formula; symmetry; functional; result
Cu2AgAu2Al2; C2/m; r²SCAN; "Cu 3d PDOS at E_F (states/eV/Cu atom) 0.071; Ag 4d PDOS at E_F (states/eV/Ag atom) 0.047; Au 5d PDOS at E_F (states/eV/Au atom) 0.066; Al 3p PDOS at E_F (states/eV/Al atom) 0.31"
SrMg2Cu9; P6_3/mmc; r²SCAN; "Sr 4d PDOS at E_F (states/eV/Sr atom) 0.58; Cu 3d PDOS at E_F (states/eV/Cu atom) 0.092"
LaCo2In; Pmma; r²SCAN; "La 5d PDOS at E_F (states/eV/La atom) 0.85; La 4f PDOS at E_F (states/eV/La atom) 0.087; Co 3d PDOS at E_F (states/eV/Co atom) 0.57; In 5s PDOS at E_F (states/eV/In atom) 0.058; In 5p PDOS at E_F (states/eV/In atom) 0.49"
KH2C10O8S4; P-1; r²SCAN; "H 1s PDOS at E_F (states/eV/H atom) 0.00; C 2p PDOS at E_F (states/eV/C atom) 0.084; O 2p PDOS at E_F (states/eV/O atom) 0.010; S 3p PDOS at E_F (states/eV/S atom) 0.38"
AcAu2In2; I4/mmm; r²SCAN; "Ac 6d PDOS at E_F (states/eV/Ac atom) 0.71; Ac 5f PDOS at E_F (states/eV/Ac atom) 0.10; Au 5d PDOS at E_F (states/eV/Au atom) 0.084; In 5s PDOS at E_F (states/eV/In atom) 0.045; In 5p PDOS at E_F (states/eV/In atom) 0.45"
Ba5Zn2; C2/c; r²SCAN; "Ba 5d PDOS at E_F (states/eV/Ba atom) 0.93; Zn 3d PDOS at E_F (states/eV/Zn atom) 0.003"
MnPt2Sn4; R-3m; r²SCAN; "Mn 3d PDOS at E_F (states/eV/Mn atom) 0.19; Pt 5d PDOS at E_F (states/eV/Pt atom) 0.11; Sn 5s PDOS at E_F (states/eV/Sn atom) 0.043; Sn 5p PDOS at E_F (states/eV/Sn atom) 0.22"
Cu2AsSe3; Fdd2; r²SCAN; "Cu 3d PDOS at E_F (states/eV/Cu atom) 0.51; As 4s PDOS at E_F (states/eV/As atom) 0.15; As 4p PDOS at E_F (states/eV/As atom) 0.18; Se 4p PDOS at E_F (states/eV/Se atom) 0.73"
LaHfTiIr2; I-4m2; r²SCAN; "La 5d PDOS at E_F (states/eV/La atom) 1.20; La 4f PDOS at E_F (states/eV/La atom) 0.090; Hf 5d PDOS at E_F (states/eV/Hf atom) 0.90; Ti 3d PDOS at E_F (states/eV/Ti atom) 1.29; Ir 5d PDOS at E_F (states/eV/Ir atom) 0.24"
CaSc2Ga3; P4/mmm; r²SCAN; "Ca 3d PDOS at E_F (states/eV/Ca atom) 0.47; Sc 3d PDOS at E_F (states/eV/Sc atom) 0.88; Ga 4s PDOS at E_F (states/eV/Ga atom) 0.049; Ga 4p PDOS at E_F (states/eV/Ga atom) 0.26"
V5W5Mo2; C2/m; r²SCAN; "V 3d PDOS at E_F (states/eV/V atom) 0.75; W 5d PDOS at E_F (states/eV/W atom) 0.31; Mo 4d PDOS at E_F (states/eV/Mo atom) 0.32"
HfTi2Ni2Pd2As4; Pm; r²SCAN; "Hf 5d PDOS at E_F (states/eV/Hf atom) 0.15; Ti 3d PDOS at E_F (states/eV/Ti atom) 0.35; Ni 3d PDOS at E_F (states/eV/Ni atom) 0.15; Pd 4d PDOS at E_F (states/eV/Pd atom) 0.060; As 4s PDOS at E_F (states/eV/As atom) 0.004; As 4p PDOS at E_F (states/eV/As atom) 0.059"
YCo2Ge4; Pnma; r²SCAN; "Y 4d PDOS at E_F (states/eV/Y atom) 0.24; Co 3d PDOS at E_F (states/eV/Co atom) 0.48; Ge 4s PDOS at E_F (states/eV/Ge atom) 0.037; Ge 4p PDOS at E_F (states/eV/Ge atom) 0.15"
LaY5Au6; Cmmm; r²SCAN; "La 5d PDOS at E_F (states/eV/La atom) 0.89; La 4f PDOS at E_F (states/eV/La atom) 0.12; Y 4d PDOS at E_F (states/eV/Y atom) 0.71; Au 5d PDOS at E_F (states/eV/Au atom) 0.084"
Pd3CuGa4; R3; r²SCAN; "Pd 4d PDOS at E_F (states/eV/Pd atom) 0.12; Cu 3d PDOS at E_F (states/eV/Cu atom) 0.062; Ga 4s PDOS at E_F (states/eV/Ga atom) 0.056; Ga 4p PDOS at E_F (states/eV/Ga atom) 0.15"
Ag2AuSn; I-4m2; r²SCAN; "Ag 4d PDOS at E_F (states/eV/Ag atom) 0.035; Au 5d PDOS at E_F (states/eV/Au atom) 0.058; Sn 5s PDOS at E_F (states/eV/Sn atom) 0.047; Sn 5p PDOS at E_F (states/eV/Sn atom) 0.41"
Hf2Co5AlB2; P4/mbm; r²SCAN; "Hf 5d PDOS at E_F (states/eV/Hf atom) 0.23; Co 3d PDOS at E_F (states/eV/Co atom) 0.31; Al 3p PDOS at E_F (states/eV/Al atom) 0.11; B 2p PDOS at E_F (states/eV/B atom) 0.10"
In15GaBi4; P4/mmm; r2SCAN+rVV10; "In 5s PDOS at E_F (states/eV/In atom) 0.13; In 5p PDOS at E_F (states/eV/In atom) 0.28; Ga 4s PDOS at E_F (states/eV/Ga atom) 0.059; Ga 4p PDOS at E_F (states/eV/Ga atom) 0.52; Bi 6s PDOS at E_F (states/eV/Bi atom) 0.043; Bi 6p PDOS at E_F (states/eV/Bi atom) 0.46"
ScNi2Al5; Immm; r²SCAN; "Sc 3d PDOS at E_F (states/eV/Sc atom) 0.53; Ni 3d PDOS at E_F (states/eV/Ni atom) 0.26; Al 3p PDOS at E_F (states/eV/Al atom) 0.19"
LaAc2ThBi4; P2/m; r2SCAN+rVV10; "Bi 6s PDOS at E_F (states/eV/Bi atom) 0.002; Bi 6p PDOS at E_F (states/eV/Bi atom) 0.064"
CaMgRh; Pnma; r²SCAN; "Ca 3d PDOS at E_F (states/eV/Ca atom) 0.28; Rh 4d PDOS at E_F (states/eV/Rh atom) 0.29"
ScCu5Al7; Imm2; r²SCAN; "Sc 3d PDOS at E_F (states/eV/Sc atom) 0.67; Cu 3d PDOS at E_F (states/eV/Cu atom) 0.063; Al 3p PDOS at E_F (states/eV/Al atom) 0.19"
Cu3S2; Cm; r²SCAN; "Cu 3d PDOS at E_F (states/eV/Cu atom) 0.40; S 3p PDOS at E_F (states/eV/S atom) 0.56"
Ba4Pd4Ga; P4_2/n; r²SCAN; "Ba 5d PDOS at E_F (states/eV/Ba atom) 0.64; Pd 4d PDOS at E_F (states/eV/Pd atom) 0.14; Ga 4s PDOS at E_F (states/eV/Ga atom) 0.082; Ga 4p PDOS at E_F (states/eV/Ga atom) 0.62"
Cr2FeRh9; P4/mmm; r²SCAN; "Cr 3d PDOS at E_F (states/eV/Cr atom) 0.88; Fe 3d PDOS at E_F (states/eV/Fe atom) 0.41; Rh 4d PDOS at E_F (states/eV/Rh atom) 0.78"
SrCu3Ga2; Cmcm; r²SCAN; "Sr 4d PDOS at E_F (states/eV/Sr atom) 0.69; Cu 3d PDOS at E_F (states/eV/Cu atom) 0.11; Ga 4s PDOS at E_F (states/eV/Ga atom) 0.049; Ga 4p PDOS at E_F (states/eV/Ga atom) 0.45"
Co2Pd5Pt4; P2/m; r²SCAN; "Co 3d PDOS at E_F (states/eV/Co atom) 1.13; Pd 4d PDOS at E_F (states/eV/Pd atom) 0.82; Pt 5d PDOS at E_F (states/eV/Pt atom) 0.73"
Gd3Ni7B2; P6_3/mmc; r²SCAN; "Gd 5d PDOS at E_F (states/eV/Gd atom) 0.41; Gd 4f PDOS at E_F (states/eV/Gd atom) 0.028; Ni 3d PDOS at E_F (states/eV/Ni atom) 0.37; B 2p PDOS at E_F (states/eV/B atom) 0.25"
CaMnRuO6; P312; r2SCAN+U; "Ca 3d PDOS at E_F (states/eV/Ca atom) 0.047; Mn 3d PDOS at E_F (states/eV/Mn atom) 0.097; Ru 4d PDOS at E_F (states/eV/Ru atom) 1.63; O 2p PDOS at E_F (states/eV/O atom) 0.43"
Ca2Sc2Bi2P; I4/mmm; r2SCAN+rVV10; "Ca 3d PDOS at E_F (states/eV/Ca atom) 0.37; Sc 3d PDOS at E_F (states/eV/Sc atom) 1.41; Bi 6s PDOS at E_F (states/eV/Bi atom) 0.010; Bi 6p PDOS at E_F (states/eV/Bi atom) 0.059; P 3p PDOS at E_F (states/eV/P atom) 0.077"
Sr2HgBi2; Cmc2_1; r2SCAN+rVV10; "Sr 4d PDOS at E_F (states/eV/Sr atom) 0.001; Hg 5d PDOS at E_F (states/eV/Hg atom) 0.00; Bi 6s PDOS at E_F (states/eV/Bi atom) 0.00; Bi 6p PDOS at E_F (states/eV/Bi atom) 0.008"
Fe2Rh6Ir; C2/m; r²SCAN; "Fe 3d PDOS at E_F (states/eV/Fe atom) 0.62; Rh 4d PDOS at E_F (states/eV/Rh atom) 1.10; Ir 5d PDOS at E_F (states/eV/Ir atom) 0.89"